Computed values

1. cubic Ti6Ga2H (Fm-3m, cubic): phonons alone in r2SCAN, at 300 K mean free path of electrons at 300 K in r2SCAN, with any correction for spin-orbit coupling 3.9 nm, phonon-limited resistivity at 300 K 52.07 μΩ cm